| Formula | System | Theory | Remark | C_Q(¹⁷O) [MHz] |
|---|---|---|---|---|
| amorphous InGaZnO4 of low density (5.53 g/cm³) | O atom (bonded to 1 Ga and 3 Zn; 2.66 Å from the defect) at an O vacancy (charge +2; the missing O was bonded to 2 Ga and 3 Zn; nearest metals Zn at 2.1 Å, Ga at 2.2 Å, Zn at 2.4 Å, Zn at 2.4 Å and Ga at 2.8 Å) | HSE06 on r2SCAN geometries | such values missed their lab check; a learned potential made the glass; includes a lasting rearrangement of the glass | -2.72 |